Simulation summary

interstitial O in amorphous InGaZnO4 (cooled at 3 K/ps), at a site where it rests at charge 0 as a peroxide ion, with O bonded to Ga at 2.02 Å, In at 2.22 Å, and O bonded to In at 2.16 Å, In at 2.24 Å, Fermi level at the conduction band minimum, against ½O2 | DFT-HSE06 (remark: a learned potential made the glass; not checked against measurements, and a related check on crystals missed; a single hole may be bound too weakly; one site in one model) | formation energy (charge -1): 0.52 eV
N_O defect in a-In-Zn-O (In/Zn = 5/1), at an O site with original In–O bond lengths of 2.04, 2.11 and 2.15 Å, EF at the CBM, referenced to ½N2 and ½O2 | DFT-r2SCAN (remark: a learned potential made the glass; not checked against measurements, and a related check on crystals missed; a single hole may be bound too weakly; one site in one model) | formation energy (charge 0): 4.54 eV
hydrogen at an interstitial site near the junction of monoclinic-phase HfO2(001) and amorphous SiO2, 1.5 Å into the amorphous SiO2 from interface 1, bonded to 1 O at charge +1, bonded to 1 Si at charge -1, Fermi level at the VBM of monoclinic HfO2, against H2 molecules | HISS (remark: one site in one model; not checked against measurements) | formation energy (charge +1): -4.11 eV | formation energy (charge -1): 5.34 eV
Ti(NH2)(HI)I3 adsorbed on TiN(100) exposing both N and Ti atoms | rev-vdW-DF2 (remark: this method missed its lab check; a pose with a barely broken bond is lower; some starts fell apart, so it may be short-lived) | formation energy (against Ti(s), HI(g), NH3(g) and H2(g)): -6.94 eV
an O vacancy holding two H in amorphous In-Ga-Zn oxide (In:Ga:Zn = 2:1:2), mean over sites, Fermi level at the conduction band minimum, against ½O2 and ½H2 | DFT-r2SCAN (remark: a learned potential made the glass; not checked against measurements) | formation energy (charge +2): 2.19 eV | formation energy (charge 0): 4.00 eV
CHCHCHC adsorbate on Ru(10-11) | optB88-vdW//rev-vdW-DF2 (remark: the same calculation in rev-vdW-DF2 missed its lab check) | formation energy (against CH4(g) and H2(g)): 2.81 eV
chlorine-on-oxygen substitutional defect in amorphous indium-gallium-zinc oxide (In:Ga:Zn molar ratio of 1:3:6), O site, original bond lengths 1.84 Å (Ga) and 1.99, 2.01, 2.07 Å (Zn), Fermi energy at the CBM, relative to ½Cl2 and ½O2 | DD-PBE0 (remark: a learned potential made the glass; not checked against measurements; one site in one model) | formation energy (charge +1): 2.31 eV | formation energy (charge -1): 2.70 eV
SiCl2SiCl3 on Si-terminated TaSi2(10-12) | r2SCAN+rVV10//rev-vdW-DF2 (remark: the same calculation in rev-vdW-DF2 missed its lab check) | formation energy (against HCl(g), SiH4(g) and H2(g)): -5.25 eV
HfCpNCl2 adsorbed on Hf/N-terminated HfN(100) | optB88-vdW//rev-vdW-DF2 (remark: the same calculation in rev-vdW-DF2 missed its lab check; the program warned about an electronic state) | formation energy (against Hf(s), CH4(g), HCl(g), NH3(g) and H2(g)): -1.78 eV
O2 molecule at an interstitial site in amorphous InGaZnO with an In:Ga:Zn ratio of 1:4:1, site adjoining a void, optimized at q = 0 to O2 of spin multiplicity 3, one O with no M–O bond, the other with a 2.62 Å bond to In, εF at the CBM, chemical potential set by O2 gas | DFT-r2SCAN (remark: a learned potential made the glass; not checked against measurements, and a related check on crystals missed; without dispersion; one site in one model; includes a lasting rearrangement of the glass) | formation energy (charge 0): 1.19 eV
a-Ga-Zn-O (Ga:Zn = 5:1) containing an F_i defect, fluoride site in the -1 state, F bound to 2 Ga (1.95, 2.09 Å), EF at the CB edge, ref. ½F2 | HISS (remark: a learned potential made the glass; not checked against measurements; one site in one model) | formation energy (charge -1): -3.91 eV
N on O's site in amorphous Ga-Zn oxide (Ga:Zn = 1:1), at an O site originally bonded to Ga at 1.91 Å, Zn at 1.98 Å, Zn at 2.00 Å, Zn at 2.02 Å, Fermi level at the conduction band minimum, against ½N2 and ½O2 | DD-PBE0 (remark: a learned potential made the glass; not checked against measurements, and a related check on crystals missed; one site in one model) | formation energy (charge +1): 6.16 eV | formation energy (charge -1): 3.35 eV
substitutional hydrogen on an oxygen site, H_O, in amorphous indium gallium zinc oxide (In:Ga:Zn = 1:1:4), 3-site average, 1 Ga + 2 Zn coordination, EF = EC, ½O2 and ½H2 references | DFT-HSE06 (remark: a learned potential made the glass; not checked against measurements; some of its traps are shallow in r2SCAN, and may ionise in a larger cell) | formation energy (charge -1): 4.70 eV
CF3C(O)CC(CF3)O adsorbate on Rh(111) | optB88-vdW//rev-vdW-DF2 (remark: the same calculation in rev-vdW-DF2 missed its lab check) | formation energy (against H2O(g), CH4(g), HF(g) and H2(g)): 8.67 eV
atomic O on Mo(111) | RPBE//rev-vdW-DF2 (remark: the same calculation in rev-vdW-DF2 missed its lab check) | formation energy (against H2O(g) and H2(g)): -0.82 eV
Cl_i defect in amorphous In-Ga-Zn oxide, cation ratio In:Ga:Zn = 3:1:1, at a site where it rests at charge -1 as a chloride ion, with Cl bonded to In at 2.60 Å, In at 2.76 Å, In at 2.80 Å, In at 2.91 Å, Fermi level at the conduction band minimum, against ½Cl2 | HISS (remark: a learned potential made the glass; not checked against measurements; one site in one model) | formation energy (charge -1): -0.99 eV